{"compound": "cubic BAs", "space_group": "F-43m", "system": "Ga on B's site, neutral, 1e20 defects/cm³, 300 K, relaxation-time approximation", "method": "PBEsol (partly with r²SCAN force constants) + T-matrix and Boltzmann transport", "remark": "the same calculation in r2SCAN missed its lab check", "phonon frequency at 50% thermal conductivity accumulation [THz]": 4.3, "MFP below which phonons contribute 50% of the lattice thermal conductivity [nm]": 240}
{"compound": "cubic GaP", "system": "P-site S, charge state +1, free-carrier scattering neglected, defect concentration 1 × 10²⁰ cm⁻³, T = 300 K, RTA", "method": "PBEsol (partly with r²SCAN force constants) + T-matrix and Boltzmann transport", "remark": "the same calculation in r2SCAN missed its lab check on dopants that give free carriers; the defect's scattering is probably a little low", "phonon frequency at 50% thermal conductivity accumulation [THz]": 1.8, "MFP below which phonons contribute 50% of the lattice thermal conductivity [nm]": 690}
{"compound": "α-Al2O3", "space_group": "No. 167", "system": "O-site C, defect charge +4, off-center C resembling an interstitial next to a vacancy, scattering by free carriers excluded, 1e20 defects per cm³, at 300 K within the RTA", "method": "r²SCAN + T-matrix and Boltzmann transport", "remark": "this method missed its lab check on dopants that give free carriers; the defect's scattering is probably a little low", "phonon frequency at 50% thermal conductivity accumulation [THz]": 3.6, "MFP below which phonons contribute 50% of the lattice thermal conductivity [nm]": 77}
{"compound": "3C-SiC", "space_group": "No. 216", "system": "C-site F, charge state +3, free-carrier scattering neglected, defect concentration 1 × 10²⁰ cm⁻³, T = 300 K, RTA", "method": "r²SCAN + T-matrix and Boltzmann transport", "remark": "this method missed its lab check on dopants that give free carriers; the defect's scattering is probably a little low; rough, as a distortion around the defect is nearly unstable", "phonon frequency at 50% thermal conductivity accumulation [THz]": 2.7, "MFP below which phonons contribute 50% of the lattice thermal conductivity [nm]": 610}
{"compound": "ZnInGaO4", "space_group": "R3m", "system": "Zr on Zn's site, ordered model, charge +2, no free-carrier scattering, 1e20 defects/cm³, 300 K, relaxation-time approximation", "method": "r²SCAN + T-matrix and Boltzmann transport", "remark": "this method missed its lab check on dopants that give free carriers; the defect's scattering is probably a little low; the real, disordered material conducts heat much less well", "phonon frequency at 50% thermal conductivity accumulation [THz]": 1.6, "MFP below which phonons contribute 50% of the lattice thermal conductivity [nm]": 230}
{"compound": "Ge-I", "system": "substitutional Mo, defect conc. 1E20/cm³, zero charge, 2 unpaired e⁻, temp. 300 K, relaxation-time approx.", "method": "r²SCAN + T-matrix and Boltzmann transport", "remark": "this method missed its lab check; leaves out scattering by the defect's spin or reorientation", "phonon frequency at 50% thermal conductivity accumulation [THz]": 1.1, "MFP below which phonons contribute 50% of the lattice thermal conductivity [nm]": 570}
{"compound": "C", "space_group": "Fd-3m", "system": "interstitial Zn, neutral, 1e20 defects/cm³, 300 K, relaxation-time approximation", "method": "HSE06 (partly with r²SCAN force constants) + T-matrix and Boltzmann transport", "remark": "the same calculation in r2SCAN missed its lab check; from a small supercell, whose images affect the defect strongly", "phonon frequency at 50% thermal conductivity accumulation [THz]": 3.9, "MFP below which phonons contribute 50% of the lattice thermal conductivity [nm]": 1700}
{"compound": "zinc-blende InP", "space_group": "F-43m", "system": "F on P's site, neutral, F relaxed off the site, like an interstitial beside a vacancy, 1e20 defects/cm³, 300 K, relaxation-time approximation", "method": "PBEsol (partly with r²SCAN force constants) + T-matrix and Boltzmann transport", "remark": "the same calculation in r2SCAN missed its lab check; rough, as an atom is too loosely held to be harmonic", "phonon frequency at 50% thermal conductivity accumulation [THz]": 0.71, "MFP below which phonons contribute 50% of the lattice thermal conductivity [nm]": 430}
{"compound": "wurtzite BeO", "space_group": "No. 186", "system": "Be-site Zn, neutral defects, 1 × 10²⁰ cm⁻³, 300 K, RTA", "method": "PBEsol (partly with r²SCAN force constants) + T-matrix and Boltzmann transport", "remark": "the same calculation in r2SCAN missed its lab check", "phonon frequency at 50% thermal conductivity accumulation [THz]": 10, "MFP below which phonons contribute 50% of the lattice thermal conductivity [nm]": 45}
{"compound": "zinc blende Ge0.5Si0.5", "system": "Ge-site Cr, RTA solution at 300 K, ordered approximant, uncharged defects at 1 x 10^20/cm3, 2 unpaired e⁻ per defect", "method": "PBEsol (partly with r²SCAN force constants) + T-matrix and Boltzmann transport", "remark": "the same calculation in r2SCAN missed its lab check; leaves out scattering by the defect's spin or reorientation; from a small supercell, whose images affect the defect strongly; the real, disordered material conducts heat much less well", "phonon frequency at 50% thermal conductivity accumulation [THz]": 1.4, "MFP below which phonons contribute 50% of the lattice thermal conductivity [nm]": 680}
{"compound": "β-Si3N4", "space_group": "No. 176", "system": "Li in an interstitial position, charge state +1, free-carrier scattering neglected, defect concentration 1 × 10²⁰ cm⁻³, T = 300 K, RTA", "method": "HSE06 (partly with r²SCAN force constants) + T-matrix and Boltzmann transport", "remark": "the same calculation in r2SCAN missed its lab check on dopants that give free carriers; the defect's scattering is probably a little low; this method makes the pure crystal's conductivity far too high; rough, as an atom is too loosely held to be harmonic", "phonon frequency at 50% thermal conductivity accumulation [THz]": 4.7, "MFP below which phonons contribute 50% of the lattice thermal conductivity [nm]": 250}
{"compound": "diamond cubic Si", "space_group": "Fd-3m", "system": "interstitial N, charge +1, no free-carrier scattering, 1e20 defects/cm³, 300 K, relaxation-time approximation", "method": "r²SCAN + T-matrix and Boltzmann transport", "remark": "this method missed its lab check on dopants that give free carriers; rough, as an atom is too loosely held to be harmonic", "phonon frequency at 50% thermal conductivity accumulation [THz]": 1.7, "MFP below which phonons contribute 50% of the lattice thermal conductivity [nm]": 470}
{"compound": "hexagonal GaN", "system": "N-site As, neutral defects, 1 × 10²⁰ cm⁻³, 300 K, RTA", "method": "r²SCAN + T-matrix and Boltzmann transport", "remark": "this method missed its lab check", "phonon frequency at 50% thermal conductivity accumulation [THz]": 2.2, "MFP below which phonons contribute 50% of the lattice thermal conductivity [nm]": 620}
{"compound": "zinc-blende GaAs", "space_group": "F-43m", "system": "Ge on Ga's site, charge +1, no free-carrier scattering, 1e20 defects/cm³, 300 K, relaxation-time approximation", "method": "HSE06 (partly with r²SCAN force constants) + T-matrix and Boltzmann transport", "remark": "the same calculation in r2SCAN missed its lab check on dopants that give free carriers; the defect's scattering is probably a little low", "phonon frequency at 50% thermal conductivity accumulation [THz]": 1.8, "MFP below which phonons contribute 50% of the lattice thermal conductivity [nm]": 220}
{"compound": "m-ZrO2", "system": "Zr-site B, defect charge -1, off-center B resembling an interstitial next to a vacancy, scattering by free carriers excluded, 1e20 defects per cm³, at 300 K within the RTA", "method": "r²SCAN + T-matrix and Boltzmann transport", "remark": "this method missed its lab check on dopants that give free carriers; the defect's scattering is probably a little low; the host's anharmonic force constants fit less well than usual", "phonon frequency at 50% thermal conductivity accumulation [THz]": 2.7, "MFP below which phonons contribute 50% of the lattice thermal conductivity [nm]": 20}
{"compound": "B3 AlSb", "system": "Sb-site O, charge state -1, off-center O, free-carrier scattering neglected, defect concentration 1×10²⁰ cm⁻³, 300 K, RTA", "method": "PBEsol (partly with r²SCAN force constants) + T-matrix and Boltzmann transport", "remark": "the same calculation in r2SCAN missed its lab check on dopants that give free carriers; the defect's scattering is probably a little low", "phonon frequency at 50% thermal conductivity accumulation [THz]": 0.80, "MFP below which phonons contribute 50% of the lattice thermal conductivity [nm]": 360}